Simulation summary

1. AgRh2Ba4 in No. 122, platinum at the silver position (Pt_{Ag}), 1 in 4: r²SCAN+D3(BJ)+SOC (remark: doubtful: it includes the strain energy of another functional's geometry) substitution energy -1.12 eV
2. zircon-type yttrium orthovanadate, selenium at the vanadium position (Se_{V}), 1 in 6: r²SCAN lattice constant a 7.136 Å, lattice constant c 6.318 Å, mean distance from the doped site to its 4 nearest neighbours 1.772 Å, change in volume per atom 0.744 %
3. In2CdS2Se2 in No. 5, tellurium at the sulfur position (Te_{S}), 1 in 10: r²SCAN50 calculated widest gap near the Fermi level 4.424 eV, calculated gap between filled and empty levels 4.424 eV [observed: undoped In2CdS2Se2 (phase not stated): band gap = 1.95 eV (298 K)]
4. Sb2AsTeS in No. 12: HSE06+D3(BJ) (remark: doubtful: it includes the strain energy of another functional's geometry) energy of mixing from Sb2AsS2 and Sb2AsTe2 in the C2/m structure 4.005 meV/atom
5. Zn2PdZr2 in No. 127, neutral zinc-on-palladium antisite defect (Zn_{Pd}), 30-atom cell: PBEsol density of states within about 0.4 eV of the Fermi level 0.772 states/eV per atom
6. SnPb4S4Se in No. 12, neutral sulfur vacancy (V_{S}) (next to 6 Pb), 30-atom cell, from the pure elements: HSE06 (remark: doubtful: it includes the strain energy of another functional's geometry) formation energy 2.14 eV
7. MgK2GeS4 in No. 5, (100)-oriented surface, 7.1 Å film: HISS+SOC (remark: doubtful: it includes the strain energy of another functional's geometry) surface energy 0.15 J/m²
8. Fe5Co3B4 in Cm, Mn substituting for Fe (site 4 of 5), 1 in 15: HSE06 (remark: doubtful: it includes the strain energy of another functional's geometry) substitution energy 0.39 eV
9. CdLiCsTe2 in No. 119, (100)-oriented surface, 6.9 Å film: r²SCAN ionization potential 4.43 eV
10. HfAuIn in Cmcm: mBEEF (remark: doubtful: it includes the strain energy of another functional's geometry) formation energy -0.41 eV per atom
11. AlCr2 in No. 164, (10-10)-oriented surface, 10.5 Å film: r²SCAN (remark: doubtful) calculated band gap 0.00 eV
12. Sr2Cu4GaSn3 in P-4m2, neutral Sn vacancy (5-fold site), 30-atom cell, from the pure elements: PBEsol (remark: doubtful) formation energy 2.07 eV